DFT results

compound & system & theory & remark & result \\
\hline
amorphous SiO$_2$ surface with an OH density of 4.1 nm⁻² & pentakis(dimethylamido)tantalum adsorbed on a full inhibitor layer of (dimethylamino)trimethylsilane (bound by SiMe3(NMe2) + H* → SiC3H9* + C2H7N; 2.8 per nm²), less one molecule per cell,, 1.45 nm² cell, gas at 10 Pa & transition-state theory on r2SCAN+rVV10 & not checked against measurements; one patch of a glass that a learned potential made; the slab has a lower form; with estimated vibrations & log10 θ$_{mol}$,eq (fractional, non-reactive) at 250 °C -9.9 \\
a-Si$_3$N$_4$ slab terminated by NH$_2$ (4.3 nm⁻²) and NH (4.3 nm⁻²) & tetrakis(dimethylamido)hafnium adsorbed on a full inhibitor layer of butanal (bound by butanal → C4H8O*; 0.9 per nm²), 1.16 nm² cell, gas at 10 Pa & transition-state theory on optB88-vdW//r2SCAN+rVV10 & not checked against measurements; one patch of a glass that a learned potential made; the slab has a lower form; with estimated vibrations & log10 θ$_{mol}$,eq (fractional, non-reactive) at 250 °C -8.6 \\
clean tungsten (110) surface & MoCl5 adsorbed on a full inhibitor layer of 1-hexyne (bound by BuCCH → C6H9* + ½ H2; 5.4 per nm²), less one molecule per cell,, 1.48 nm² cell, gas at 10 Pa & transition-state theory on optB88-vdW//r2SCAN+rVV10 & not checked against measurements; the adsorbed precursor is ionized, so this holds only at about one per cell; with estimated vibrations & log10 θ$_{mol}$,eq (fractional, non-reactive) at 400 °C -4.1 \\